{"formula": "La3Ga intermetallic", "sg": "P63/mmc", "case": "aluminum substitutional on gallium, 1 out of 6", "xc": "MS1", "remark": "doubtful: it includes the strain energy of another functional's geometry", "substitution energy E_sub [eV]": 0.34}
{"formula": "ordered Ga0.5Al0.5Te0.125Se0.875", "sg": "P3m1", "case": "neutral vacant gallium site (site 4 of 4), 48 atoms per supercell, pure elements as reference", "xc": "MACE-MPA-0 (machine-learned potential)", "remark": "doubtful: it includes the strain energy of another functional's geometry", "ΔEf [eV]": 1.19}
{"formula": "RuAsO4", "sg": "I41md", "case": "N substituting for O (next to 2 As and 1 Ru), 1 in 16", "xc": "r²SCAN", "a-axis length [angstrom]": 6.331, "unit-cell edge length c [angstrom]": 6.002, "average distance from the dopant site to its 3 nearest neighbors [angstrom]": 1.898, "ΔV/V (per-atom volumes) [%]": -0.640}
{"formula": "cesium telluride (CsTe)", "sg": "Pbam", "xc": "SG4", "directional harmonic mean hole mass ⟨1/mh*⟩⁻¹ [m₀]": 0.556}
{"formula": "tantalum tungsten nitride (TaWN2)", "sg": "P3m1", "case": "(11-20) facet, 6.0 Å thin film", "xc": "HSE03", "remark": "doubtful: the cells may differ in a second way, such as a distortion that only some of them made, so their differences needn't come from the stated change", "density of electronic states g(E) within roughly 0.2 eV on either side of the Fermi level [states/eV per atom]": 0.308}
{"formula": "ordered Cd0.25Hg0.75S0.25Te0.75", "sg": "Amm2", "xc": "PBEsol", "arithmetic mean of the Voigt and Reuss shear moduli [GPa]": 13.60, "polycrystalline Young's modulus (Hill) [GPa]": 37.05, "isotropic Poisson ratio (VRH)": 0.362}
{"formula": "Mg3ZnAl intermetallic", "sg": "C2/m", "case": "(110) facet, 16.7 Å thin film", "xc": "r²SCAN+D3(BJ)", "work function [eV]": 3.79}
{"formula": "RbFeO6I", "sg": "P312", "xc": "PBEsol", "remark": "without LO-TO splitting", "top zone-centre optical mode [cm-1]": 684}